rhombohedral barium metatitanate in #160, Ni interstitial
functional: DD-RSH-CAM
remark: a lower state may be missing; less sure for a partly filled d or f shell; this method missed its lab check
(+/0) CTL above the VBM: 3.99 eV
(+/0) CTL below the CBM: 1.20 eV

gaseous SnCl4(PMe3), name: tetrachloro(trimethylphosphine)tin
functional: G0W0@ωB97X-D3(BJ)//ωB97X-D3(BJ)
binding energy of occupied level 1, counted from the highest, with levels of like energy grouped: 10.0 eV